Computed values

Zr₂OsCu (space group P4/mmm), +1.6% uniaxial strain along [110], other dimensions held
functional: DFT (PBE)
calculated bandgap: 0.0 eV

Mg₃Cd₃Zn₂S₈ (space group C2/m), at 6 GPa
functional: HSE06@PBE
calculated bandgap: 1.7 eV